First-principles data

1. dolomite-type BaB2TiO6 [R-3], Sb substituting for Ti, 1 in 4: DFT-PBEsol net spin moment of the cell 0.994 μB, largest spin moment on one atom 0.161 μB
2. CuPt-ordered In0.5Al0.5P (11-20) surface [R3m, #160], 4.0 Å thick layer: PW91 computed band gap 2.07 eV; vs measured: In0.5Al0.5P (alloy, F-43m): smallest direct gap = 2.61 eV (film, 6e+17 carriers per cm³, p-type cladding layer in laser structure, photoreflectance)